{"compound": "hexagonal Ta4AlC3(0001)/rhombohedral Al2O3(0001), fit 2", "method": "r2SCAN+rVV10", "minimum atom–atom distance between film and substrate [Å]": 2.58, "interface dipole Δ [eV]": 1.39}
{"compound": "Fm-3m Al(100) on Fm-3m NaI(100)", "method": "r2SCAN+rVV10", "minimum atom–atom distance between film and substrate [Å]": 3.54, "interface dipole Δ [eV]": 0.269}
{"compound": "P63/mmc Co(0001) on P-3m1 MgBr2(0001)", "method": "r2SCAN+rVV10", "minimum atom–atom distance between film and substrate [Å]": 2.93, "interface dipole Δ [eV]": 1.38}
{"compound": "cubic Ir(100)/orthorhombic SrHfO3(010), fit 3", "method": "r2SCAN+rVV10", "minimum atom–atom distance between film and substrate [Å]": 2.09, "interface dipole Δ [eV]": 1.90}
{"compound": "hexagonal LaGa2(10-11)/cubic BN(110)", "method": "r2SCAN+rVV10", "minimum atom–atom distance between film and substrate [Å]": 2.12, "interface dipole Δ [eV]": -0.774}
{"compound": "Fm-3m Rh(110) on P42/mnm SnO2(100)", "method": "r2SCAN+rVV10", "minimum atom–atom distance between film and substrate [Å]": 1.95, "interface dipole Δ [eV]": -2.18}
{"compound": "tetragonal HfSiS(001)/tetragonal ZnGa2S4(100)", "method": "r2SCAN+rVV10", "minimum atom–atom distance between film and substrate [Å]": 3.25, "interface dipole Δ [eV]": 0.0884}
{"compound": "cubic NbC(100)/cubic SrO(100)", "method": "r2SCAN+rVV10", "minimum atom–atom distance between film and substrate [Å]": 2.03, "interface dipole Δ [eV]": 2.09}
{"compound": "I4/mmm La2BiO2(103) on Fm-3m Rb2O(111)", "method": "r2SCAN+rVV10", "minimum atom–atom distance between film and substrate [Å]": 2.94, "interface dipole Δ [eV]": 1.98}
{"compound": "Fm-3m CaF2(111) on F-43m ZnS(111)A, fit 2", "method": "r2SCAN+rVV10", "minimum atom–atom distance between film and substrate [Å]": 2.09}
{"compound": "Cmcm Zr3AlN(001) on F-43m SiC(110)", "method": "r2SCAN+rVV10", "minimum atom–atom distance between film and substrate [Å]": 1.98, "interface dipole Δ [eV]": -1.31}
{"compound": "cubic TiIr3(110)/hexagonal AlN(11-20)", "method": "r2SCAN+rVV10", "minimum atom–atom distance between film and substrate [Å]": 2.04, "interface dipole Δ [eV]": 0.540}
{"compound": "tetragonal ZrAl3(101)/orthorhombic Zn2SnO4(010) [spinel (110)]", "method": "r2SCAN+rVV10", "minimum atom–atom distance between film and substrate [Å]": 1.79, "interface dipole Δ [eV]": 0.564}
{"compound": "hexagonal Ta4AlC3(0001)/hexagonal AlN(11-20), fit 3", "method": "r2SCAN+rVV10", "minimum atom–atom distance between film and substrate [Å]": 2.26, "interface dipole Δ [eV]": 1.48}
{"compound": "Cmcm NiB(010) on P21/c HfO2(11-1), fit 2", "method": "r2SCAN+rVV10", "minimum atom–atom distance between film and substrate [Å]": 1.90, "interface dipole Δ [eV]": 0.659}
{"compound": "tetragonal In(001)/trigonal SrMg2As2(10-11), fit 4", "method": "r2SCAN+rVV10", "minimum atom–atom distance between film and substrate [Å]": 2.83, "interface dipole Δ [eV]": 1.14}
{"compound": "hexagonal Ru(10-11)/hexagonal ZnO(10-10)", "method": "r2SCAN+rVV10", "minimum atom–atom distance between film and substrate [Å]": 2.19, "interface dipole Δ [eV]": 0.400}
{"compound": "P4/mmm MnPd(001) on Pbam PbZrO3(001)", "method": "r2SCAN+rVV10", "minimum atom–atom distance between film and substrate [Å]": 2.04}
{"compound": "Fd-3m LiZn(100) on R-3c GaBO3(10-11)", "method": "r2SCAN+rVV10", "minimum atom–atom distance between film and substrate [Å]": 1.82, "interface dipole Δ [eV]": -0.205}
{"compound": "Fm-3m NdSb(100) on Fm-3m CaSe(100)", "method": "r2SCAN+rVV10", "minimum atom–atom distance between film and substrate [Å]": 3.11, "interface dipole Δ [eV]": 0.503}
{"compound": "cubic Al(100)/tetragonal MgGeAs2(110)", "method": "r2SCAN+rVV10", "minimum atom–atom distance between film and substrate [Å]": 2.44, "interface dipole Δ [eV]": -0.178}
{"compound": "orthorhombic ScGe(001)/orthorhombic YGe3(010), fit 4", "method": "r2SCAN+rVV10", "minimum atom–atom distance between film and substrate [Å]": 2.47}
{"compound": "R-3m Ti8C5(0001) on Fm-3m Li2S(111)", "method": "r2SCAN+rVV10", "minimum atom–atom distance between film and substrate [Å]": 2.57, "interface dipole Δ [eV]": 3.57}
{"compound": "cubic GaSb(110)/hexagonal CrSi2(10-10)", "method": "r2SCAN+rVV10", "minimum atom–atom distance between film and substrate [Å]": 2.60}
{"compound": "hexagonal PdTe(0001)/monoclinic InNbO4(010)", "method": "r2SCAN+rVV10", "minimum atom–atom distance between film and substrate [Å]": 2.84}
{"compound": "tetragonal In(101)/orthorhombic YScO3(001)", "method": "r2SCAN+rVV10", "minimum atom–atom distance between film and substrate [Å]": 2.24, "interface dipole Δ [eV]": 0.608}
{"compound": "hexagonal AlN(10-10)/tetragonal CuAlS2(101)", "method": "r2SCAN+rVV10", "minimum atom–atom distance between film and substrate [Å]": 1.88}
{"compound": "cubic PtIn2(111)/hexagonal MgTe(10-10)", "method": "r2SCAN+rVV10", "minimum atom–atom distance between film and substrate [Å]": 2.75, "interface dipole Δ [eV]": -0.738}
{"compound": "Fm-3m Al(110) on Pnma YFeO3(001)", "method": "r2SCAN+rVV10", "minimum atom–atom distance between film and substrate [Å]": 1.76, "interface dipole Δ [eV]": 0.130}
{"compound": "cubic Al(111)/cubic CuI(111)B, fit 4", "method": "r2SCAN+rVV10", "minimum atom–atom distance between film and substrate [Å]": 2.46, "interface dipole Δ [eV]": -0.520}
{"compound": "TiSi2(010) (Cmcm)/cubic Na2Te(111)", "method": "r2SCAN+rVV10", "minimum atom–atom distance between film and substrate [Å]": 3.00, "interface dipole Δ [eV]": 1.62}
{"compound": "cubic Pt(110)/rhombohedral LaAlO3(10-14), fit 2", "method": "r2SCAN+rVV10", "minimum atom–atom distance between film and substrate [Å]": 1.99, "interface dipole Δ [eV]": 0.879}